Calculated properties

We ran HSE06 on r²SCAN geometries on an O atom (neighbours Zn at 2.00 Å (which has 4 O), In at 2.10 Å (5 O), Ga at 2.16 Å (5 O), In at 2.19 Å (5 O); 2.13 Å from the defect) at an O vacancy holding one H (charge +1; as H on metal; the missing O was bonded to 1 In, 2 Ga and 1 Zn; nearest metals Ga at 1.8 Å, Zn at 2.1 Å, In at 2.3 Å, Ga at 2.3 Å and Ga at 3.4 Å) in non-crystalline InGaZnO4 (remark: such values missed their lab check; a learned potential made the glass) and found that its quadrupole coupling C_Q of ¹⁷O is -2.19 MHz and its field-gradient asymmetry η is 0.85.